Q: What does rev-vdW-DF2//r2SCAN+rVV10 give for the reaction WCl4* + H2 → WHCl3* + HCl on amorphous SiO2 with 4.1 OH per nm², carrying the product of O-H* + WCl5 → O-WCl4* + HCl (1.45 nm² cell) (remark: not checked against measurements; one patch of a glass that a learned potential made; the precursor's own reaction is doubtful; the saddle may be that of another motion; the slab has a lower form)?
A: The activation barrier (from the adsorbed state) is 0.97 eV and the transition-state energy (relative to the separated reactants) is 0.91 eV.